crystal, symmetry, case, method, remark, "binding energy of interstitial I to the vacancy (positive if they attract, without zero-point energy) [eV]", "binding energy of interstitial I to the vacancy (positive if they attract, with zero-point energy from r2SCAN) [eV]"
RhAl, Pm-3m, "V_Al–I complex, I next to 8 Rh and 6 Al", PBEsol on rescaled r2SCAN geometries, "not checked against measurements; the small cell strains the interstitial, raising its energy", 7.64, 7.66
TiAlN2, I41/amd, "V_Ti–I complex, I next to 6 N and 3 Ti, one Al atom moved from its own site to a site of Ti", r2SCAN+rVV10 on rescaled r2SCAN geometries, "not checked against measurements; the small cell strains the interstitial, raising its energy; the lone vacancy reconstructs, with one Al atom moved from its own site to a site of Ti", 4.32, 4.33